Calculated properties

[MS2] FeB-type YPt [No. 62]: volume = 21.8 Å³ per atom
[r²SCAN0] smithsonite (ZnCO3): lattice constant a = 4.622 Å, lattice constant c = 14.922 Å [lab value: a = 4.66, c = 14.99 Å (smithsonite)]
[HSEsol] green phase BaDy2CuO5 (remark: 4f levels left out): calculated least direct gap = 3.68 eV
[DFT-r2SCAN] alpha-Na3AlF6: calculated least direct gap = 8.04 eV